wurtzite AlN, -1.5% [112̄0] uniaxial strain / PBE / strain-induced change in total energy 2.494 meV atom⁻¹ / uniaxial stress (+ tensile, − compressive) -4.971 GPa
ordered GaTeCl₀.₅I₀.₅, 2D form, +1.5% in-plane biaxial strain / PET-MAD-S 1.6 (machine-learned potential) / strain-induced change in total energy 2.609 meV atom⁻¹ / mean in-plane 2D stress (positive = tensile) 0.651 N/m
NbWGeSi3 (space group Amm2), +3.6% biaxial strain in the (100) plane, other dimensions held / PET-OMat-S (machine-learned potential) / strain-induced change in total energy 52.17 meV atom⁻¹ / average in-plane stress (σxx + σyy)/2 (tensile > 0) 14.24 GPa
monoclinic ordered Sn₀.₅Ge₀.₅Si₂N₄ (space group Pm), (001) plane strained biaxially by +0.5% / MACE-MPA-0 (machine-learned potential) / strain-induced change in total energy 0.563 meV atom⁻¹ / average in-plane stress (σxx + σyy)/2 (tensile > 0) 1.522 GPa
trigonal ordered W₀.₅Mo₀.₅Se₀.₂₅Te₁.₇₅ (space group P3m1), (0001) plane strained biaxially by -1% / optB88-vdW / strain-induced change in total energy 2.573 meV atom⁻¹ / average in-plane stress (σxx + σyy)/2 (tensile > 0) -1.584 GPa
tetragonal SnNiAg₂ (space group P4/nmm), (001) plane strained biaxially by -4.5% / PBEsol (remark: doubtful) / strain-induced change in total energy 13.54 meV atom⁻¹
orthorhombic ordered Cd₀.₂₅Zn₀.₅Hg₀.₂₅Se₀.₅Te₀.₅ (space group Cmm2), [010]–[100] shear strain: +4.5% / MACE-MPA-0 (machine-learned potential) / strain-induced change in total energy 1.811 meV atom⁻¹ / shear component of the stress tensor 0.430 GPa
monoclinic Ge₂SiN₄ (space group Pm), [001]–[010] shear strain: +2.4% / PBEsol / strain-induced change in total energy 1.510 meV atom⁻¹ / shear component of the stress tensor 1.720 GPa
GeSSe, 2D form, +3% in-plane biaxial strain / LDA / strain-induced change in total energy 21.23 meV atom⁻¹ / mean in-plane 2D stress (positive = tensile) 3.057 N/m
cristobalite-type BAsO₄, +1% [110] uniaxial strain / PET-OMAD-S+D3(BJ) (machine-learned potential) / strain-induced change in total energy 0.344 meV atom⁻¹ / uniaxial stress (+ tensile, − compressive) 0.919 GPa
rhombohedral ordered In₀.₈Al₀.₂As (space group R3m), [0001]–[11̄00] shear strain: +4.5% / PBEsol / strain-induced change in total energy 4.109 meV atom⁻¹ / shear component of the stress tensor 1.066 GPa
Ba2HgFeS4 (space group P4/mmm), +1% biaxial strain in the (110) plane, other dimensions held / PBE (remark: doubtful: it includes the strain energy of another functional's geometry) / strain-induced change in total energy -10.05 meV atom⁻¹
trigonal AlGaInP₃ (space group P3m1), (112̄0) plane strained biaxially by +2.25% / GFN1-xTB (tight binding) / strain-induced change in total energy 9.663 meV atom⁻¹ / average in-plane stress (σxx + σyy)/2 (tensile > 0) 2.933 GPa
trigonal ordered Ge₀.₅Si₀.₅O₂ (space group P321), (0001) plane strained biaxially by -1% / PET-OMat-S (machine-learned potential) / strain-induced change in total energy 0.714 meV atom⁻¹ / average in-plane stress (σxx + σyy)/2 (tensile > 0) -0.687 GPa
orthorhombic NiRuGe₂ (space group Pmn2₁), (010) plane strained biaxially by -1% / PBEsol / strain-induced change in total energy 1.965 meV atom⁻¹ / average in-plane stress (σxx + σyy)/2 (tensile > 0) -2.088 GPa
trigonal ordered Cd₀.₃₇₅Zn₀.₆₂₅S (space group P3m1), +3% [11̄00] uniaxial strain / SevenNet-l3i5 (machine-learned potential) / strain-induced change in total energy 3.650 meV atom⁻¹ / uniaxial stress (+ tensile, − compressive) 1.765 GPa
WMoS2Se2, sheet, +1.5% biaxial strain in its plane / PBEsol / strain-induced change in total energy 6.537 meV atom⁻¹ / mean in-plane 2D stress (positive = tensile) 2.290 N/m
rhombohedral ordered AlAs₀.₁₂₅P₀.₃₇₅Sb₀.₅ (space group R3m), +3% [112̄0] uniaxial strain / SevenNet-0 (machine-learned potential) / strain-induced change in total energy 4.214 meV atom⁻¹ / uniaxial stress (+ tensile, − compressive) 1.780 GPa
monoclinic WSSe (space group Cm), (100) plane strained biaxially by -0.8% / GFN1-xTB (tight binding) / strain-induced change in total energy 1.584 meV atom⁻¹ / average in-plane stress (σxx + σyy)/2 (tensile > 0) -1.799 GPa
high quartz (SiO₂), (112̄0) plane strained biaxially by +0.8% / Tersoff (force field) / strain-induced change in total energy 0.861 meV atom⁻¹ / average in-plane stress (σxx + σyy)/2 (tensile > 0) 1.207 GPa
Sn5S2Se2Te (space group Imm2), +1.5% biaxial strain in the (010) plane / PBEsol / strain-induced change in total energy 4.175 meV atom⁻¹ / average in-plane stress (σxx + σyy)/2 (tensile > 0) 1.632 GPa
GeBi3SbTe7 (space group P3m1), -1.5% biaxial strain in the (0001) plane / rev-vdW-DF2 / strain-induced change in total energy 3.411 meV atom⁻¹ / average in-plane stress (σxx + σyy)/2 (tensile > 0) -1.038 GPa
monoclinic TlNaSb₂Se₄ (space group C2/m), +2% [001] uniaxial strain / SevenNet-0 (machine-learned potential) / strain-induced change in total energy 0.894 meV atom⁻¹ / uniaxial stress (+ tensile, − compressive) 0.529 GPa
orthorhombic MoIrO₅ (space group Amm2), (001) plane strained biaxially by +1.6% / PBEsol (remark: doubtful) / strain-induced change in total energy 10.78 meV atom⁻¹